DFT results

Crystal  Space group  Theory  Result
antiperovskite Er3AlC  -  r2SCAN meta-GGA  mean Bader charge (Er) 1.47 e; mean Bader charge (Al) -2.14 e; mean Bader charge (C) -2.27 e
ErTi2Ga4  I4/mmm, tetragonal  r2SCAN meta-GGA  mean Bader charge (Er) 1.49 e; mean Bader charge (Ti) 1.04 e; mean Bader charge (Ga) -0.89 e
SrPd4In6  I-42m, tetragonal  r2SCAN meta-GGA  mean Bader charge (Sr) 1.37 e; mean Bader charge (Pd) -0.84 e; mean Bader charge (In) 0.33 e
K2SrBe2F8  R-3m, rhombohedral  r2SCAN meta-GGA  mean Bader charge (K) 0.90 e; mean Bader charge (Sr) 1.76 e; mean Bader charge (Be) 1.78 e; mean Bader charge (F) -0.89 e
Ruddlesden–Popper Sr2LaMn2O7  -  r²SCAN+U  mean Bader charge (Sr) 1.59 e; mean Bader charge (La) 2.17 e; mean Bader charge (Mn) 1.89 e; mean Bader charge (O) -1.31 e
MnV2Se4S2  R3m, rhombohedral  r²SCAN+rVV10  mean Bader charge (Mn) 1.26 e; mean Bader charge (V) 1.36 e; mean Bader charge (Se) -0.67 e; mean Bader charge (S) -0.64 e
Pb2MgTeO6  R-3  r2SCAN meta-GGA  mean Bader charge (Pb) 1.44 e; mean Bader charge (Mg) 1.78 e; mean Bader charge (Te) 3.45 e; mean Bader charge (O) -1.35 e
Sc6C2O  C2/m, monoclinic  r2SCAN meta-GGA  mean Bader charge (Sc) 1.16 e; mean Bader charge (C) -2.39 e; mean Bader charge (O) -1.58 e
Sr2ZnGa3Al4  P-4m2, tetragonal  r2SCAN meta-GGA  mean Bader charge (Sr) 1.34 e; mean Bader charge (Zn) -0.83 e; mean Bader charge (Ga) -1.76 e; mean Bader charge (Al) 0.86 e
LaCu3Zn  I4mm  r2SCAN meta-GGA  mean Bader charge (La) 1.53 e; mean Bader charge (Cu) -0.43 e; mean Bader charge (Zn) -0.23 e
NiPtCu2  C2/m  r2SCAN meta-GGA  mean Bader charge (Ni) 0.16 e; mean Bader charge (Pt) -0.57 e; mean Bader charge (Cu) 0.20 e
C12H17NO3  P-1, triclinic  r²SCAN+rVV10  mean Bader charge (C) 0.30 e; mean Bader charge (H) 0.08 e; mean Bader charge (O) -1.21 e; mean Bader charge (N) -1.35 e